Computed values

## Ir3PtSi4 (P4/mmm)
MS1 results
theoretical band gap E_g: 0.00 eV

## AsLa2NbO8 (I-4m2), (100) plane strained biaxially by +1%
LAK results
theoretical band gap E_g: 4.88 eV

## BiO6ScSr2 (R-3)
r2SCAN results
ΔH_f: -2.67 eV per atom

## Br2ClCsIn2 (I4/mmm)
PBEsol results
ΔH_f: -1.11 eV per atom